Simulation summary

rVV10 gives NiBN2 in P-6m2 an E_f of 0.27 eV/atom.

DFT (LDA) gives Ta5WN6 in Pmm2 (remark: doubtful: it includes the strain energy of another functional's geometry) an E_f of -1.44 eV/atom.